- K2Ce2PuS6 in C2/m: r2SCAN+rVV10 5d-projected local density of states at the Fermi level per eV per cerium atom 0.009, 4f-projected local density of states at the Fermi level per eV per cerium atom 4.86, 6d-projected local density of states at the Fermi level per eV per plutonium atom 0.011, 5f-projected local density of states at the Fermi level per eV per plutonium atom 2.45, 3p-projected local density of states at the Fermi level per eV per sulfur atom 0.011
- CaIn6Sn in P4/mmm, no. 123: r2SCAN 3d-projected local density of states at the Fermi level per eV per calcium atom 0.44, 5s-projected local density of states at the Fermi level per eV per indium atom 0.10, 5p-projected local density of states at the Fermi level per eV per indium atom 0.34, 5s-projected local density of states at the Fermi level per eV per tin atom 0.074, 5p-projected local density of states at the Fermi level per eV per tin atom 0.32
- Zr3Cu4Ga4 in Immm: r2SCAN 4d-projected local density of states at the Fermi level per eV per zirconium atom 0.59, 3d-projected local density of states at the Fermi level per eV per copper atom 0.11, 4s-projected local density of states at the Fermi level per eV per gallium atom 0.014, 4p-projected local density of states at the Fermi level per eV per gallium atom 0.23
- Rh7Ir2 in P-31m: r2SCAN 4d-projected local density of states at the Fermi level per eV per rhodium atom 1.07, 5d-projected local density of states at the Fermi level per eV per iridium atom 0.94
- LaRhSi2 in Cmcm, no. 63: r2SCAN 5d-projected local density of states at the Fermi level per eV per lanthanum atom 0.61, 4f-projected local density of states at the Fermi level per eV per lanthanum atom 0.078, 4d-projected local density of states at the Fermi level per eV per rhodium atom 0.41, 3p-projected local density of states at the Fermi level per eV per silicon atom 0.32
- La6Rh2IrN in R3, no. 146: r2SCAN 5d-projected local density of states at the Fermi level per eV per lanthanum atom 0.40, 4f-projected local density of states at the Fermi level per eV per lanthanum atom 0.035, 4d-projected local density of states at the Fermi level per eV per rhodium atom 0.11, 5d-projected local density of states at the Fermi level per eV per iridium atom 0.089, 2p-projected local density of states at the Fermi level per eV per nitrogen atom 0.056
- TiNbSn in Cmcm, no. 63: r2SCAN 3d-projected local density of states at the Fermi level per eV per titanium atom 0.82, 4d-projected local density of states at the Fermi level per eV per niobium atom 0.48, 5s-projected local density of states at the Fermi level per eV per tin atom 0.007, 5p-projected local density of states at the Fermi level per eV per tin atom 0.10
- Fe5Pd in Cmmm, no. 65: r2SCAN 3d-projected local density of states at the Fermi level per eV per iron atom 0.50, 4d-projected local density of states at the Fermi level per eV per palladium atom 0.26
- BaLa7Mn8O24 in Pm-3m, no. 221: r2SCAN+U 5d-projected local density of states at the Fermi level per eV per barium atom 0.002, 5d-projected local density of states at the Fermi level per eV per lanthanum atom 0.002, 4f-projected local density of states at the Fermi level per eV per lanthanum atom 0.002, 3d-projected local density of states at the Fermi level per eV per manganese atom 0.20, 2p-projected local density of states at the Fermi level per eV per oxygen atom 0.049
- Pd4PtAu4 in I4/mmm: r2SCAN 4d-projected local density of states at the Fermi level per eV per palladium atom 0.65, 5d-projected local density of states at the Fermi level per eV per platinum atom 1.00, 5d-projected local density of states at the Fermi level per eV per gold atom 0.11
- Sc3Ru4Sn in R-3m, no. 166: r2SCAN 3d-projected local density of states at the Fermi level per eV per scandium atom 0.26, 4d-projected local density of states at the Fermi level per eV per ruthenium atom 0.82, 5s-projected local density of states at the Fermi level per eV per tin atom 0.041, 5p-projected local density of states at the Fermi level per eV per tin atom 0.27
- TiCo6P4 in P-6m2: r2SCAN 3d-projected local density of states at the Fermi level per eV per titanium atom 1.13, 3d-projected local density of states at the Fermi level per eV per cobalt atom 0.32, 3p-projected local density of states at the Fermi level per eV per phosphorus atom 0.098